First-principles data

GaFe3N (Pm-3m); WC; electronic DOS in a window of about ±0.2 eV centered on the Fermi energy: 1.138 states/eV per atom; electron spin polarization in an energy window around E_F: -12.03 %; maximum site-projected spin moment: 1.431 μ_B
NbWS4 (P-6m2); LDA; electronic DOS in a window of about ±0.2 eV centered on the Fermi energy: 0.450 states/eV per atom
WTa2Si6 (C222); SCAN; electronic DOS in a window of about ±0.2 eV centered on the Fermi energy: 0.260 states/eV per atom
Ru2VTa (P4/mmm); PBEsol; electronic DOS in a window of about ±0.2 eV centered on the Fermi energy: 0.960 states/eV per atom; average v_F: 3.525 10⁵ m/s
TaHf2C2N (P-3m1); WC; electronic DOS in a window of about ±0.2 eV centered on the Fermi energy: 0.250 states/eV per atom
alpha-titanium(II) oxide (C2/m); PBEsol; electronic DOS in a window of about ±0.2 eV centered on the Fermi energy: 0.391 states/eV per atom
VSe (vanadium(II) selenide) (Fm-3m); LDA (remark: not the ground state); electronic DOS in a window of about ±0.2 eV centered on the Fermi energy: 1.744 states/eV per atom; average v_F: 2.031 10⁵ m/s; electron spin polarization in an energy window around E_F: 78.91 %; maximum site-projected spin moment: 2.019 μ_B; C11: 205.5 GPa; C12: 31.05 GPa
TaW3Si5 (Cm); r2SCAN; electronic DOS in a window of about ±0.2 eV centered on the Fermi energy: 0.347 states/eV per atom
Ru3Ir (P-6m2); r2SCAN; electronic DOS in a window of about ±0.2 eV centered on the Fermi energy: 0.738 states/eV per atom; average v_F: 6.231 10⁵ m/s
MoW2Nb (Pmmm), -1.5% biaxial strain in the (001) plane, other dimensions held; PBE; electronic DOS in a window of about ±0.2 eV centered on the Fermi energy: 0.427 states/eV per atom; average v_F: 7.646 10⁵ m/s; average in-plane normal stress (+ tensile, − compressive): -9.688 GPa
CrTe2 (chromium ditelluride), 2D form, +1.6% uniaxial strain along a shortest lattice vector; r2SCAN; electronic DOS in a window of about ±0.2 eV centered on the Fermi energy: 0.404 states/eV per atom; electron spin polarization in an energy window around E_F: 50.92 %; maximum site-projected spin moment: 2.994 μ_B
CuGaO2 (copper(I) gallium oxide) (P4mm); r2SCAN+rVV10; electronic DOS in a window of about ±0.2 eV centered on the Fermi energy: 0.318 states/eV per atom; average v_F: 5.585 10⁵ m/s
tetragonal caesium superoxide (I4/mmm); PBE; electronic DOS in a window of about ±0.2 eV centered on the Fermi energy: 2.241 states/eV per atom; average v_F: 0.839 10⁵ m/s
WZrS4, sheet, +0.5% uniaxial strain in its plane, at right angles to a shortest lattice vector; PBE; electronic DOS in a window of about ±0.2 eV centered on the Fermi energy: 0.577 states/eV per atom; elastic strain energy: 0.149 meV atom⁻¹; uniaxial stress (tension positive): 0.441 N/m
LaCdGe (P-6m2); PBEsol+SOC; electronic DOS in a window of about ±0.2 eV centered on the Fermi energy: 0.643 states/eV per atom; average v_F: 3.881 10⁵ m/s
W (Im-3m); WC; electronic DOS in a window of about ±0.2 eV centered on the Fermi energy: 0.456 states/eV per atom; average v_F: 8.261 10⁵ m/s
SrBaRu2O6 (Fm-3m); PBE; electronic DOS in a window of about ±0.2 eV centered on the Fermi energy: 0.493 states/eV per atom; electron spin polarization in an energy window around E_F: 1.69 %; maximum site-projected spin moment: 0.963 μ_B
TlSbGe2N4 (I-4); SCAN; electronic DOS in a window of about ±0.2 eV centered on the Fermi energy: 0.378 states/eV per atom
GaMn3 (P21/m), +1% biaxial strain in the (010) plane; PBE (remark: doubtful: the run may have ended in a false, metastable or unconverged electronic or spin state); electronic DOS in a window of about ±0.2 eV centered on the Fermi energy: 0.812 states/eV per atom; maximum site-projected spin moment: 2.722 μ_B; vs lab value: unstrained GaMn3 (D0_22, I4/mmm): ordered moment 3.29 μB (for Mn, 2b site, total magnitude, tilted 21 deg from c-axis, neutron diffraction)
Ni2PtRuZr2Si4 (C222); optB88-vdW; electronic DOS in a window of about ±0.2 eV centered on the Fermi energy: 0.496 states/eV per atom
Ni2LaGe2 (I4/mmm), at 8 GPa; PBE; electronic DOS in a window of about ±0.2 eV centered on the Fermi energy: 0.742 states/eV per atom
V2SnCGe2 (I-4m2), on the lattice of SnSi2CGe2; r2SCAN+rVV10; electronic DOS in a window of about ±0.2 eV centered on the Fermi energy: 0.760 states/eV per atom
NbCoNi2Al2 (Amm2); r2SCAN; electronic DOS in a window of about ±0.2 eV centered on the Fermi energy: 0.535 states/eV per atom
rock-salt InP (Fm-3m); r2SCAN; electronic DOS in a window of about ±0.2 eV centered on the Fermi energy: 0.495 states/eV per atom; average v_F: 7.051 10⁵ m/s; energy difference ΔE with respect to the zincblende phase: 274.0 meV atom⁻¹